DFT results

Compound, System, Theory, Remark, Result
reaction Ni(CH2CHCH2)(Cp)* → Ni(CH2CHCH2)* + (Cp)* on Ni/Si-terminated NiSi(111) precovered with 3.5 CH3 per nm², simulation cell of 1.16 nm² in the surface plane, rev-vdW-DF2, "the barrier may be far too high, as the path may not begin at the reactant's lowest pose; the layer rearranges into a higher form than its reference, and a lower one may exist", Ni-C distance in the transition state (breaking bond) 2.58 Å; magnitude of the transition state's imaginary frequency (rigid slab) 161 cm-1; net Bader charge on the adsorbate in the transition state -1.52 e; zero-point correction to the forward barrier -0.05 eV
surface reaction Ni(C2H5)Cl* + H* → NiCl* + C2H6* on the Al-terminated Ni2Al3(10-11) surface, -, rev-vdW-DF2, "the saddle is only one stage's, and another may be higher; DFT didn't follow the whole path", Ni-C distance in the transition state (breaking bond) 2.04 Å; C-H distance in the transition state (forming bond) 1.73 Å; magnitude of the transition state's imaginary frequency (rigid slab) 746 cm-1; net Bader charge on the adsorbate in the transition state -2.36 e; zero-point correction to the forward barrier 0.02 eV